First-principles data

With r²SCAN-D4//ωB97X-D3(BJ), we obtain for the reaction Si(SiH3)Cl3(g) + e⁻ → SiCl3(g) + SiH3⁺(g) + 2e⁻ (remark: not checked against measurements) a thermochemical threshold energy at 0 K of 11.37 eV.

Calculations on the gas-phase dissociative electron attachment e⁻ + SiMe(OH)3 → Si(OH)3 + CH3⁻ with r²SCAN-D4//ωB97X-D3(BJ) (remark: not checked against measurements) yield a thermochemical threshold energy at 0 K of 3.93 eV.

With CCSD(T)//ωB97X-D3(BJ), we obtain for dissociative electron attachment to gas-phase SnH2(AsH3) yielding SnH(AsH3)⁻ + H (remark: not checked against measurements) a thermochemical threshold energy at 0 K of 1.80 eV.

With r²SCAN-D4//ωB97X-D3(BJ), we obtain for the gas-phase dissociative electron attachment e⁻ + TaPhF4 → TaF4 + Ph⁻ (remark: not checked against measurements) a thermochemical threshold energy at 0 K of 2.52 eV.

With B2GP-PLYP-D3(BJ)//ωB97X-D3(BJ), we obtain for the gas-phase EI fragmentation MoO2(OH)2 + e⁻ → [MoO(OH)2]⁺ + O + 2e⁻ (remark: not checked against measurements) a thermochemical threshold energy at 0 K of 14.58 eV.

Calculations on the gas-phase dissociative ionization e⁻ + GeH2(py) → GeH(py)⁺ + H + 2 e⁻ (py: pyridine) with PBE0-D3(BJ)//ωB97X-D3(BJ) (remark: not checked against measurements) yield a thermochemical threshold energy at 0 K of 8.65 eV.

With CCSD(T)//ωB97X-D3(BJ), we obtain for the gas-phase dissociative electron attachment e⁻ + InH2 → InH⁻ + H (remark: not checked against measurements) a thermochemical threshold energy at 0 K of 1.07 eV.

With CCSD(T)//ωB97X-D3(BJ), we obtain for the gas-phase dissociative electron attachment e⁻ + AlMe2(OEt) → AlMe2 + OEt⁻ (remark: not checked against measurements) a thermochemical threshold energy at 0 K of 3.43 eV.

With PBE0-D3(BJ)//ωB97X-D3(BJ), we obtain for the gas-phase dissociative electron attachment e⁻ + Ni(EtCp)F → NiF + EtCp⁻ (remark: not checked against measurements) a thermochemical threshold energy at 0 K of 2.04 eV.

Calculations on the reaction GeH3(NH2)(g) + e⁻ → GeH3(g) + NH2⁺(g) + 2e⁻ with ωB97M-V//ωB97X-D3(BJ) (remark: not checked against measurements) yield a thermochemical threshold energy at 0 K of 14.63 eV.

With ωB97M-V//ωB97X-D3(BJ), we obtain for the gas-phase dissociative ionization e⁻ + SiMe3(nBu) → SiMe3 + nBu⁺ (rearranged) + 2 e⁻ (remark: not checked against measurements) a thermochemical threshold energy at 0 K of 10.84 eV.

Calculations on the gas-phase dissociative electron attachment e⁻ + Ru(allyl)Br(CO) → RuBr(CO) + allyl⁻ with ωB97M-V//ωB97X-D3(BJ) (remark: not checked against measurements; a ground state's spin is unsure) yield a thermochemical threshold energy at 0 K of 2.68 eV.

Calculations on the gas-phase dissociative electron attachment e⁻ + Ni(C2Me2)(CO)2 → Ni(CO)2⁻ + MeC≡CMe (C2Me2: 2-butyne) with B2GP-PLYP-D3(BJ)//ωB97X-D3(BJ) (remark: not checked against measurements; the double hybrid and the other functionals disagree; spin-contaminated) yield a thermochemical threshold energy at 0 K of 2.99 eV.

With B2GP-PLYP-D3(BJ)//ωB97X-D3(BJ), we obtain for the gas-phase electron-impact dissociative ionization MoF2Cl3 + e⁻ → Cl⁺ + MoF2Cl2 + 2e⁻ (remark: not checked against measurements) a thermochemical threshold energy at 0 K of 15.26 eV.

With ωB97M-V//ωB97X-D3(BJ), we obtain for the gas-phase EI fragmentation CF3CH2OCF2CHF2 + e⁻ → [CHF2CF2OCHCF3]⁺ + H + 2e⁻ (parent molecule: 1,1,2,2-tetrafluoroethyl 2,2,2-trifluoroethyl ether) a thermochemical threshold energy at 0 K of 12.54 eV.

Calculations on the gas-phase dissociative ionization e⁻ + Cu(acac)(OH2) → Cu(acac)⁺ + H2O + 2 e⁻ (acac: acetylacetonato) with B2GP-PLYP-D3(BJ)//ωB97X-D3(BJ) (remark: not checked against measurements; the double hybrid and the other functionals disagree) yield a thermochemical threshold energy at 0 K of 9.10 eV.